Simulation summary

HfZrTeSe (Pm), superlattice with a 2 + 2 repeat / MACE-MPA-0 (machine-learned potential) / energy of formation -0.92 eV/atom